- CaMgAuIn(110) surface (Cmc2<sub>1</sub>), 8.2 Å thick film: HSE06 hybrid DFT (remark: doubtful: it includes the strain energy of another functional's geometry) surface energy σ 0.99 J m⁻²
- PtPd<sub>5</sub>GeSi<sub>2</sub>(010) surface (Amm2), 5.6 Å thick film: r2SCAN meta-GGA surface energy σ 1.57 J m⁻²
- Cd<sub>2</sub>Hg<sub>2</sub>ZnTe<sub>5</sub>(100) surface (I-4m2), 9.1 Å thick film: r2SCAN meta-GGA surface energy σ 0.21 J m⁻²
- NbVSi(001) surface (Pnma), 7.9 Å thick film: HSEsol (remark: doubtful: it includes the strain energy of another functional's geometry) surface energy σ 3.27 J m⁻²
- Rb2MoO2S2 (C2/c), (001) surface, 4.2 Å film: HSE06 hybrid DFT surface energy σ 0.12 J m⁻²
- Y<sub>5</sub>Pd<sub>4</sub>In(101) surface (P4/mmm), 6.9 Å thick film: rev-vdW-DF2 (remark: doubtful: it includes the strain energy of another functional's geometry) surface energy σ 1.54 J m⁻²
- V8W (I4/mmm), (101) surface, 11.3 Å film: DFT (PBEsol) surface energy σ 2.93 J m⁻²
- Zr<sub>2</sub>NbAg(110) surface (P4/mmm), 4.8 Å thick film: r2SCAN+D3(BJ) surface energy σ 1.95 J m⁻²
- Mn<sub>2</sub>Rh<sub>3</sub>Ge(11-20) surface (P-3m1), 8.5 Å thick film: WC (remark: doubtful: it includes the strain energy of another functional's geometry) surface energy σ 2.14 J m⁻²
- YScAl2N4 (R3m), (11-20) surface, 4.7 Å film: r2SCAN meta-GGA surface energy σ 2.37 J m⁻²
- Sr2Cu3O5 (Cmmm), (100) surface, 5.8 Å film: MACE-MPA-0 (machine-learned potential) surface energy σ 0.84 J m⁻²
- MnFeGa(110) surface (I4mm), 3.7 Å thick film: HSE06 hybrid DFT (remark: doubtful: it includes the strain energy of another functional's geometry) surface energy σ 0.29 J m⁻²
- CaTiIr2Ge (I-4m2), (100) surface, 8.1 Å film: r2SCAN meta-GGA surface energy σ 1.47 J m⁻²
- TiPt(110) surface (P4/mmm), 17.7 Å thick film: DFT (PBEsol) surface energy σ 2.45 J m⁻²
- Nb<sub>2</sub>VSi<sub>2</sub>(101) surface (P4/mbm), 12.4 Å thick film: BEEF-vdW (remark: doubtful: it includes the strain energy of another functional's geometry) surface energy σ 2.59 J m⁻²
- ZrVSe4 (P21), (100) surface, 11.1 Å film: r2SCAN meta-GGA (remark: doubtful: it includes the strain energy of another functional's geometry) surface energy σ -0.02 J m⁻²